First-principles data

* intermetallic ScCu₂Al₃ (P6/mmm, No. 191): LDA electronic density of states near the Fermi level (within about 0.4 eV) 0.317 states/eV per atom
* intermetallic ScHf₂Zr₄Ti (P4/mmm, No. 123), neutral Sc_Hf defect (next to 4 Ti and 8 Zr), supercell of 32 atoms: r²SCAN electronic density of states near the Fermi level (within about 0.4 eV) 1.394 states/eV per atom
* zirconium cobalt boride (ZrCo₃B₂) (R3̄m, No. 166), W_Zr defect (site 1 of 2), site fraction 1/6: HSE electronic density of states near the Fermi level (within about 0.4 eV) 0.284 states/eV per atom
* intermetallic SrPdAg₄ (P6̄m2, No. 187), neutral V_Sr defect, supercell of 36 atoms: r²SCAN electronic density of states near the Fermi level (within about 0.4 eV) 0.266 states/eV per atom
* tantalum titanium carbide (Ta₆TiC₇) (R3̄m, No. 166), Mo_Ta defect (site 3 of 3), with 16.7% molybdenum: rSCAN electronic density of states near the Fermi level (within about 0.4 eV) 0.342 states/eV per atom
* HfWTi3C5 (R3m), neutral Ti-on-Hf antisite, 40-atom cell: r²SCAN electronic density of states near the Fermi level (within about 0.4 eV) 0.233 states/eV per atom
* 1T-PtSe₂ (P3̄m1, No. 164), Lu_Pt defect, site fraction 1/9: rVV10 electronic density of states near the Fermi level (within about 0.4 eV) 0.290 states/eV per atom
* Y2ScCu3 (P4/mmm): r²SCAN electronic density of states near the Fermi level (within about 0.4 eV) 0.672 states/eV per atom
* indium selenide (In₃Se₄) (P4̄3m, No. 215), P_Se defect, site fraction 1/16: GGA-PBEsol electronic density of states near the Fermi level (within about 0.4 eV) 0.303 states/eV per atom
* C₄Nb₂SiTa (P3m1, No. 156), B_C defect (next to 3 Nb and 1 Si), site fraction 1/16: r2SCAN+SOC electronic density of states near the Fermi level (within about 0.4 eV) 0.357 states/eV per atom
* intermetallic Sr₅Al₆ (P6̄m2, No. 187): LDA electronic density of states near the Fermi level (within about 0.4 eV) 0.622 states/eV per atom
* Mn2ZnO6 (P-31m), neutral Mn vacancy, 27-atom cell: AM05 electronic density of states near the Fermi level (within about 0.4 eV) 0.421 states/eV per atom, spin polarisation near the Fermi level 70.19 %, net μ_spin per cell 5.035 Bohr magnetons, largest local magnetic moment (spin contribution) 2.092 Bohr magnetons
* AlB2-type B₂Mg, Sn_Mg defect, site fraction 1/24: GGA-PBEsol electronic density of states near the Fermi level (within about 0.4 eV) 0.221 states/eV per atom
* Ti6Rh7Al16 (Fm-3m), Mn substituting for Ti, 1 in 6: HISS electronic density of states near the Fermi level (within about 0.4 eV) 0.227 states/eV per atom
* copper aluminum sulfide (Cu₃AlS₄) (I4̄2m, No. 121), Cl_S defect, site fraction 1/16: HSE electronic density of states near the Fermi level (within about 0.4 eV) 0.489 states/eV per atom
* CrB-type BNi, Br_B defect, site fraction 1/12: r²SCAN electronic density of states near the Fermi level (within about 0.4 eV) 0.387 states/eV per atom
* Mg2VO4 (Fd-3m), Ta substituting for Mg, 1 in 8: LDA+U electronic density of states near the Fermi level (within about 0.4 eV) 0.114 states/eV per atom, spin polarisation near the Fermi level 100 %, net μ_spin per cell 7 Bohr magnetons, largest local magnetic moment (spin contribution) 1.840 Bohr magnetons
* intermetallic Zr₂PtPdAl₂ (P6̄m2, No. 187), Au_Pd defect, site fraction 1/6: GGA-PBEsol electronic density of states near the Fermi level (within about 0.4 eV) 0.584 states/eV per atom
* intermetallic ScHfIrRh (F4̄3m, No. 216), Ru_Rh defect, site fraction 1/8: HSE electronic density of states near the Fermi level (within about 0.4 eV) 0.496 states/eV per atom
* intermetallic MgSc₂Al₉ (P4/mmm, No. 123), neutral Mg_Sc defect, supercell of 48 atoms: LDA electronic density of states near the Fermi level (within about 0.4 eV) 0.378 states/eV per atom
* Ag3Cu2 (R-3m), neutral Ag vacancy (next to 9 Ag and 3 Cu), 35-atom cell: LDA electronic density of states near the Fermi level (within about 0.4 eV) 0.288 states/eV per atom
* intermetallic TaIr₈Al₂₇ (R3m, No. 160), long dopant–dopant distance: r²SCAN electronic density of states near the Fermi level (within about 0.4 eV) 0.164 states/eV per atom, binding energy Eb of the defect pair (negative for attraction) 0.503 eV
* intermetallic LuZn₁₂ (C2/m, No. 12), In_Zn defect (10-fold site), site fraction 1/24: r²SCAN electronic density of states near the Fermi level (within about 0.4 eV) 0.200 states/eV per atom
* Ti (P6/mmm, No. 191), Rh_Ti defect (11-fold site), site fraction 1/36: vdW-DF3-opt2 electronic density of states near the Fermi level (within about 0.4 eV) 1.259 states/eV per atom